Simulation summary

Calculations on an O atom (bonded to 2 In and 2 Zn; 2.86 Å from the defect) at interstitial H (charge -1; as H on metal; nearest metals In at 1.9 Å, In at 2.0 Å, Zn at 2.2 Å, Ga at 3.2 Å and Zn at 3.3 Å) in low-density a-InGaZnO4 (ρ = 5.53 g/cm³) with DFT (r2SCAN) (remark: not checked against measurements; a learned potential made the glass; usually not the lowest form at this charge; without the cell's charged background, about 0.2 eV higher per unit of positive charge; with the core hole its sign may differ) yield an initial-state ΔBE(O 1s) vs. the O mean in the defect-free film of -0.04 eV and a defect-induced initial-state shift in the O 1s binding energy of the same atom of -0.22 eV.